Crystal & Space group & System & Functional & Remark & Result \\
\hline
reaction of Si(SiH$_{3}$)$_{2}$F-SiH$_{3}$ with H$_{2}$O$_{2}$/HF in water (Si-Si bond oxidation, silicon cluster model) & - & +3 explicit H2O, [preassociated etchant] = 1 M, stepwise oxidation & PBE0-D3(BJ)/SMD//B3LYP-D4 & this method missed its lab check & Gibbs energy barrier at 25 °C (largest rise from the reactants or any minimum reached first) 83.0 kJ/mol; log10 of the Eyring rate per bond in s⁻¹ (25 °C, 1 mol/L of preassociated etchant) -1.7 \\
gaseous TeO(OH)2 & - & name: dihydroxooxotellurium & binary-encounter-Bethe (BEB) theory on G0W0 levels//ωB97X-D3(BJ) & not checked against measurements & total electron-impact ionization cross section at 12 eV 0.188 Å²; total electron-impact ionization cross section at 15 eV 1.11 Å²; total electron-impact ionization cross section at 20 eV 3.11 Å²; total electron-impact ionization cross section at 30 eV 6.11 Å²; total electron-impact ionization cross section at 50 eV 8.91 Å²; total electron-impact ionization cross section at 70 eV 9.74 Å² \\
single Hf atom on suspended single-layer 1H-MoTe$_{2}$ with one V_Te in the top face & - & - & r2SCAN+rVV10 & this method missed its lab check & binding energy (at its deepest site, against the free atom, positive if bound) 7.16 eV; energy relative to the free atom (at the transition state for passing through) -4.96 eV; energy relative to bulk Hf (at its deepest site) -0.48 eV; energy relative to bulk Hf (at the transition state for passing through) 1.73 eV; energy relative to an adatom on the pristine sheet (at its deepest site) -5.02 eV; energy relative to an adatom on the pristine sheet (at the transition state for passing through) -2.81 eV \\
bare TiC(100) & - & ordered monolayer of the carboxylic acid C7H6O2 (R-COOH → RCOO* + ½ H2, R = phenyl), 4.29 molecules per nm², 2 per cell & optB88-vdW on rev-vdW-DF2 geometries & this kind of calculation missed its lab check; such changes were mostly too negative; noisy by about 0.05 eV & change in work function on coating -0.76 eV \\
a bilayer of MoSiGeN4 (N-Si-N-Mo-N-Ge-N from the bottom) midway between AbBcBbA BcCaCcB and AbBcBbA CaAbAaC stacking & - & sites lettered from the bottom, anions in capitals & DFT (LDA) & not checked against measurements & energy relative to AbBcBbA BcCaCcB stacking 8.59 meV per unit cell; interlayer spacing between the facing atomic planes 3.032 Å; electrostatic potential step (vacuum above minus below) -1049.6 mV \\
reaction Si3H8* → SiH3SiH2* + SiH3* on Si-terminated CoSi2(111) precovered with 3.4 (EtCp) per nm² & - & supercell area of 1.49 nm² & r2SCAN+rVV10//rev-vdW-DF2 & the same calculation in rev-vdW-DF2 missed its lab check on clean surfaces' barriers; the layer has a lower arrangement that the search missed; only an estimate, as no saddle converged; the clean surface's cell may differ in width; it binds differently on the clean surface & energy of the transition state less that on the clean surface, both relative to the gas 2.46 eV \\
W diffusion along the Σ13 (431)[-111] symmetric tilt grain boundary in bcc Mo & - & - & RPBE & the same calculation in r2SCAN missed its lab check & energy of the substitutional W above the most stable state of W there 0.00 eV; energy of the pair of substitutional W and a vacancy on Mo sites above the most stable state of W there 1.64 eV; energy of the W interstitial or interstitialcy above the most stable state of W there 2.07 eV \\
gaseous SiFI2 & - & name: fluorodiiodosilyl radical & binary-encounter-Bethe (BEB) theory on G0W0 levels//ωB97X-D3(BJ) & not checked against measurements & total electron-impact ionization cross section at 70 eV 14.5 Å²; total electron-impact ionization cross section at 100 eV 13.5 Å²; total electron-impact ionization cross section at 200 eV 10.1 Å²; total electron-impact ionization cross section at 500 eV 5.70 Å²; total electron-impact ionization cross section at 1000 eV 3.40 Å² \\
tetragonal P42/nmc HfO$_{2}$ with Mg and Nb substituting 6.25% and 12.5% of the cations, respectively & - & 0 GPa, Hf$_{26}$Nb$_{4}$Mg$_{2}$O$_{64}$ quasirandom supercell, single configuration & DFT-PBEsol & not checked against measurements; the tetragonal cell is distorted, and is tetragonal only on average; the cell is held, and may deform if free & mean optical permittivity 5.31 \\
CHCHC adsorbed on Ru(0001) precovered with 9.8 O per nm² & - & 1.02 nm² cell & rev-vdW-DF2 & - & shortest bond from adsorbate C to surface Ru 1.98 Å; longest C-C bond length within the adsorbate 1.43 Å; C-H bond length within the adsorbate 1.10 Å \\
niobium disilicide (NbSi$_{2}$) & No. 180 & free-standing [0001] nanowire (d = 0.87 nm), 27 atoms per unit cell, composition Nb$_{9}$Si$_{18}$, T = 300 K, transport along the wire axis & PBEsol + non-self-consistent spin-orbit coupling on rescaled r2SCAN geometries & not checked against measurements; partly reconstructed from the ideal cut; functionals differ widely on its moments; very sensitive to the Fermi level & ballistic conductance (Fermi level shifted by -0.2 eV) 1.49 G₀; ballistic conductance (Fermi level shifted by -0.1 eV) 0.753 G₀; ballistic conductance (Fermi level shifted by +0.1 eV) 1.70 G₀; ballistic conductance (Fermi level shifted by +0.2 eV) 2.21 G₀ \\
HfO$_{2}$:Se in the polar Pca21 orthorhombic phase, 1.56% anion-site substitution & - & Pbcm-mediated uniform switching, O displaced through the metal planes, Hf$_{32}$O$_{63}$Se supercell, no external stress & r2SCAN+rVV10 & this method missed its lab check; real films switch at far lower fields & intrinsic coercive field from the path's steepest slope (forward) 15.5 MV/cm; intrinsic coercive field from the path's steepest slope (backward) 15.5 MV/cm \\
dimolybdenum carbide (Mo$_{2}$C) & No. 60 & vacancy-mediated Ag diffusion, Mo-site substitution plus Mo vacancy, a < c < b cell convention & PBEsol on r2SCAN geometries & not checked against measurements; activation energies built on it missed their lab check & migration barrier (in all three dimensions) 3.06 eV; top of the highest hop in which the guest moves (above the lowest guest-vacancy pair) 1.34 eV \\
[Bi(C$_{6}$H$_{4}$O$_{2}$)(OH)(H$_{2}$O)$_{2}$] dissolved in water & - & roughly square pyramidal, singlet, ligand bound by 2 phenolic O; ligand, in any protonation state: catecholate & ωB97M-V/SMD//B3LYP-D4 with 12 explicit outer waters & - & total intrinsic atomic orbital charge on the outer waters -0.12 e \\
ordered Mg$_{0.5}$Zn$_{0.5}$Se & No. 115 & Ag-for-Zn substitution, chemically ordered alloy & DD-RSH-CAM & less sure for a partly filled d or f shell; a lower state may be missing; a charge may not be stable; this method missed its lab check & transition level above valence band (+1/0) 0.28 eV; transition level below conduction band (+1/0) 3.47 eV \\
hydroxylated monoclinic HfO$_{2}$(001), with 7.6 bridging OH per nm² & - & reaction O-H* + O-Zr(NMe2)3* → (O)2Zr(NMe2)2* + HNMe2 (later ligand exchange; following O-H* + Zr(NMe2)4 → O-Zr(NMe2)3* + HNMe2; the grafted Zr is bonded to two O and one OH of the surface), cell area 1.06 nm² & r2SCAN+rVV10 & - & zero-point correction to the activation barrier -0.08 eV; zero-point correction to the reaction energy (to the separated products) 0.02 eV \\
TiSi & Pnma & Os migration by the interstitial mechanism, axes b < c < a & DFT-r2SCAN & not checked against measurements & migration barrier (along [010]) 1.49 eV; migration barrier (in all three dimensions) 1.76 eV; solution energy at the highest saddle (against bulk Os) 5.71 eV \\
Ni(cyclo[CCHCHCHCH])(NO) adsorbed on Al-terminated Ni2Al3(10-11) & - & - & optB88-vdW//rev-vdW-DF2 & the same calculation in rev-vdW-DF2 missed its lab check; some starts fell apart, so it may be short-lived & formation energy (against Ni(s), CH4(g), NH3(g), H2O(g) and H2(g)) 6.01 eV \\
amorphous InGaZnO4 with 6.9 OH per nm² & - & band of the bend of OH bonded to Ga and In (the highest in wavenumber of 4 such; one mode per cell) at the reacting site before the step O-SiH2(NEt2)* + H2O → O-SiH2(OH)* + HNEt2 (earlier: SiH2(NEt2)2 binds at O-H and loses NEt2 as HNEt2), 1.2 nm² cell & r2SCAN+rVV10 & not checked against measurements; one small patch, and a learned potential made the glass & infrared intensity (per cell, field normal to the surface) 5.3 km/mol \\
aqueous [Mn(SO4)2(H2O)4]²⁻ & - & octahedral, sextet, ligand bound by 2 sulfuryl O; ligand, in any protonation state: sulfate & B3LYP-D4/C-PCM with no outer waters & - & shortest bond length from Mn to the ligand's sulfuryl O 2.148 Å; longest bond length from Mn to the ligand's sulfuryl O 2.154 Å; shortest bond length from Mn to water 2.242 Å; longest bond length from Mn to water 2.251 Å \\
C vacancy with added 4 H near the interface of nitrided SiO2 on the polar faces of 4H-SiC & - & 3.8 Å into the 4H-SiC from interface 1 (4H-SiC Si face (0001), SiO$_{2}$ nitrided) & DFT-HSE06 & one site in one model & net spin moment (charge state 0) 0.00 μB \\
Si-Si bond breaking in SiH(OH)-Si by HF$_{2}$⁻/NH$_{4}$⁺ in water, edge site, ten-atom Si cage with H termination, (100)-face cluster model & - & explicit solvation by 3 extra waters, 1 molar etchant in preassociated form, associative channel & LC-ωPBE-D3(BJ)/SMD//B3LYP-D4 & this method missed its lab check; the change with temperature is unreliable & log10 of the Eyring rate per bond in s⁻¹ (80 °C, 1 mol/L of preassociated etchant) -1.5 \\
aqueous oxidation of the Ge-H bond of Ge(GeH3)3-H (a cluster model of germanium) by H2O2 with F⁻ & - & +3 explicit H2O, [preassociated etchant] = 1 M, one-step oxidation & r2SCAN-D4/SMD//B3LYP-D4 & this method missed its lab check & Gibbs energy of the reactant complex relative to the separated reactants (25 °C) 19.0 kJ/mol; Gibbs energy of the transition state relative to the separated reactants (Ge-O forms, H-O forms, Ge-H breaks, O-O breaks and H transfer, 25 °C) 87.6 kJ/mol; Gibbs energy of the product complex relative to the separated reactants (25 °C) -328.5 kJ/mol \\
reaction of H$_{3}$PO$_{4}$ with GaCl$_{2}$(H$_{2}$O)–SbH$_{2}$ (model compound for GaSb) that cleaves the Ga–Sb linkage in aqueous solution & - & 1 M etchant, 3 more waters treated explicitly, bond from the metal to the incoming group forms first & ωB97M-V/SMD//B3LYP-D4 & this method missed its lab check; includes the metal's uptake of water; the metal may hold too few waters & Gibbs energy of the product complex relative to the separated reactants (25 °C) 5.0 kJ/mol \\